Simulation summary

| Crystal | Symmetry | System | Theory | Remark | Surface energy [J/m²] |
|---|---|---|---|---|---|
| Li₂Ba₂PSb | P6̄m2 | (112̄0) surface plane, 9.4-Å-thick slab | DFT-LDA | doubtful: it includes the strain energy of another functional's geometry | 0.71 |
| MoPt₃Ni₃ | P6₃/m | (0001) surface plane, 10.7-Å-thick slab | HSE12s | doubtful: it includes the strain energy of another functional's geometry | 1.89 |
| Pd₅Sn | R32 | (101̄0) surface plane, 5.5-Å-thick slab | DFT (PBEsol) | - | 1.77 |
| Mg₂Nb₂O₇ | C2/m | (010) surface plane, 13.1-Å-thick slab | HSE06 hybrid DFT | - | 0.69 |
| PdAg₂ | Pnma | (001) surface plane, 18.1-Å-thick slab | WC | doubtful: it includes the strain energy of another functional's geometry | 1.25 |
| CrRh₅ | Cmmm | (010) surface plane, 16.8-Å-thick slab | r2SCAN+rVV10 | doubtful: it includes the strain energy of another functional's geometry | 2.85 |
| NiCu | R3̄m | (101̄1) surface plane, 4.3-Å-thick slab | DFT (PBEsol) | - | 2.20 |
| Sc2RhGa3 | P63/mmc | (10-10) surface, 4.5 Å film | r2SCAN meta-GGA | - | 1.37 |
| SrZnGa | P63/mmc | (11-20) surface, 6.8 Å film | r2SCAN+SOC | doubtful: it includes the strain energy of another functional's geometry | 0.92 |
| CaAuGa | C2/m | (100) surface plane, 7.7-Å-thick slab | HSE06 hybrid DFT | doubtful: it includes the strain energy of another functional's geometry | 1.00 |
| Al₂Si₂O₇ | P2₁/c | (010) surface plane, 14.0-Å-thick slab | LAK | doubtful: it includes the strain energy of another functional's geometry | 1.25 |
| cubic CsK₂Sb | - | (110) surface plane, 12.1-Å-thick slab | MACE-MPA-0 (machine-learned potential) | - | 0.20 |